When SrZn3Ti4O12 (space group Im-3, #204) is calculated with r2SCAN shifted to the HSE06 gap, the absorption threshold for vertical transitions at α = 10 μm⁻¹ is 3.89 eV, the direct optical absorption coefficient α at λ = 589 nm is 0.00 per μm and the ideal PCE at 0.5 μm absorber thickness (direct transitions only) is 0.5 %. When SrIn2As2 (space group P6_3/mmc, #194) is calculated with r2SCAN+rVV10, the bulk modulus K is 52 GPa. We ran DFT (r2SCAN) on Mn2NiPt9 (space group P4/mmm, #123) and found that its saturation magnetic polarisation Js is 0.72 T and its spin polarization at the Fermi level is -4 %. We ran r2SCAN+rVV10 on Sr2CaPd3Bi4 (space group P-4m2, #115) and found that its C11 is 77.0 GPa, its C12 is 45.3 GPa, its C13 is 53.6 GPa, its C33 is 89.3 GPa, its C44 is 16.8 GPa and its C66 is 23.7 GPa. When Ba2Ga (space group Pnma, #62) is calculated with DFT (r2SCAN), the electronic DOS at the Fermi energy is 1.08 per eV per atom. When MgZrPd2Sb2 (space group I-42d) is calculated with DFT (r2SCAN), the number of electrons in occupied 5p states per Sb atom is 3.9 and the Sb 5p-band center vs. VBM (occupied states) is -3.61 eV. When MgZnNiMnTi4O12 (space group P1, #1) is calculated with r2SCAN+U, the C45 is -2.3 GPa, the C46 is 1.1 GPa and the C56 is -17.6 GPa. When Rh2SbTe2 (space group P63/mmc) is calculated with hybrid DFT (HSE06), the computed band gap is 0.00 eV.